First-principles data

non-crystalline In–Ga–Zn oxide with [In]:[Ga]:[Zn] = 2:1:3, O atom (bonded to 1 In, 1 Ga and 2 Zn at 1.88 to 2.23 Å), defect-free, melt-quenched sample 4 by r2SCAN meta-GGA (remark: such values missed their lab check; a learned potential made the glass) -> ¹⁷O quadrupolar coupling constant C_Q 2.71 MHz, electric-field-gradient (EFG) asymmetry η 0.18
amorphous In-Ga-Zn oxide (In:Ga:Zn = 4:2:3), O atom (bonded to 3 In; 3.14 Å from the defect) at an O vacancy with one H 3.7 Å away (charge -1; as H on metal; the missing O was bonded to 1 In, 1 Ga and 2 Zn; the metals nearest to the vacant site are Zn at 1.6 Å, In at 2.0 Å, In at 2.2 Å, Zn at 2.3 Å and Ga at 3.0 Å) by HSE06 on r2SCAN geometries (remark: such values missed their lab check; a learned potential made the glass; it may ionize in a larger cell; metals trap two of the electrons, and in HSE06 such forms are almost never as stable as charge +1) -> ¹⁷O quadrupolar coupling constant C_Q 6.14 MHz